crystal	space group	case	method	remark	result
CrB4	Pnnm	(001) surface, 4.2 Å film	r2SCAN+rVV10	-	D(E) averaged from about 0.2 eV below to about 0.2 eV above E<sub>F</sub> 0.218 states/eV per atom; spin polarisation near the Fermi level -16.64 %; largest on-site spin moment 1.775 μB
VRuIrGa	F-43m	-	r²SCAN	-	D(E) averaged from about 0.2 eV below to about 0.2 eV above E<sub>F</sub> 0.688 states/eV per atom; mean carrier speed at the Fermi energy 1.760 10⁵ m/s; spin polarisation near the Fermi level 96.79 %; largest on-site spin moment 1.080 μB
orthorhombic TiAl	Pmma	(010) face, 9.7 Å thick film	GGA-PBEsol	-	D(E) averaged from about 0.2 eV below to about 0.2 eV above E<sub>F</sub> 1.177 states/eV per atom
orthorhombic Ba<sub>2</sub>PtAuAl<sub>4</sub>	Amm2	-	HISS	-	D(E) averaged from about 0.2 eV below to about 0.2 eV above E<sub>F</sub> 0.425 states/eV per atom
Ca5Zn4Ge	P4/mmm	(110) surface, 7.6 Å film	r2SCAN+SOC	-	D(E) averaged from about 0.2 eV below to about 0.2 eV above E<sub>F</sub> 0.687 states/eV per atom
Ir<sub>8</sub>Rh	-	(100)-oriented slab, parent-cubic {110} orientation, thickness of about 8 Å, with replacement of the outermost iridium by nickel	MS1	-	D(E) averaged from about 0.2 eV below to about 0.2 eV above E<sub>F</sub> 1.034 states/eV per atom; spin polarisation near the Fermi level 1.78 %; largest on-site spin moment 0.975 μB
Cu2Zn3	Fdd2	(100) surface, 6.5 Å film	BEEF-vdW	doubtful: the cells may differ in a second way, such as a distortion that only some of them made, so their differences needn't come from the stated change	D(E) averaged from about 0.2 eV below to about 0.2 eV above E<sub>F</sub> 0.340 states/eV per atom
tetragonal LaAu<sub>2</sub>GaSi	P4/nmm	(100) face, 10.8 Å thick film	PBEsol+D3(BJ)	-	D(E) averaged from about 0.2 eV below to about 0.2 eV above E<sub>F</sub> 0.498 states/eV per atom